Q: What does LDA give for ordered Ga<sub>0.5</sub>Al<sub>1.5</sub>O<sub>3</sub> [R3]?
A: The unit-cell edge length a is 4.795 Å and the unit-cell parameter c is 13.01 Å.

Q: What does PBE+D3(BJ) give for the neutral W vacancy (VW) in Nb1 S2 Se2 W1 [P3m1] (24-atom cell, from the pure elements)?
A: The formation energy is 5.22 eV.

Q: What does PBE+D3 give for the Ca1 F4 Hg1 (100) surface [Cmmm] (10.9 Å film)?
A: The ionisation energy is 7.62 eV.

Q: What does PBEsol give for the ordered Sr<sub>0.5</sub>Ca<sub>0.5</sub> (101) surface [P4/mmm] (13.4 Å film) (remark: doubtful: it includes the strain energy of another functional's geometry)?
A: The specific surface energy is 0.44 J/m2.

Task: estimate the PBEsol result for the neutral N interstitial (N<sub>i</sub>) in Ge3 Ti5 [P6<sub>3</sub>/mcm] (32-atom cell).
Answer: maximum host-atom displacement Δr<sub>max</sub> 0.129 Å

Q: What does PBE give for the neutral In vacancy (VIn) in Al1 In1 P1 Sb1 [R3m] (28-atom cell, from the pure elements)?
A: The formation energy is 3.55 eV.

Q: What does PBE+D3(BJ) give for a nanosheet of In1 Sb1 Te3 [R3m] (3 layers)?
A: The energy of cleavage is 0.49 J/m2.

Task: estimate the optB88-vdW result for a neutral B-on-Al antisite (BAl) in Al2 B6 Fe1 [C2/m] (27-atom cell).
Answer: density of electronic states g(E) within roughly 0.4 eV on either side of the Fermi level 0.283 states/eV per atom, degree of spin polarisation around E<sub>F</sub> -11.77 %, total magnetization of the cell 4.828 μ_B and largest on-site spin moment 1.572 μ_B